LAK on r²SCAN geometries run on amorphous InGaZnO4, Zn atom (bonded to 4 O; 3.18 Å from the defect) at interstitial H (charge +1; as a hydroxyl; nearest metals In at 2.5 Å, Ga at 2.5 Å, Zn at 2.5 Å, In at 2.5 Å and In at 3.0 Å) (remark: such values missed their lab check; a learned potential made the glass) finished: ⁶⁷Zn NMR quadrupolar coupling parameter C_Q = 20.5 MHz
r²SCAN with semicore states run on amorphous In-Ga-Zn oxide (In:Ga:Zn = 1:1:2), Zn atom (bonded to 4 O at 1.97 to 2.16 Å), defect-free, quenched sample 2 (remark: such values missed their lab check; a learned potential made the glass) finished: ⁶⁷Zn NMR quadrupolar coupling parameter C_Q = 21.3 MHz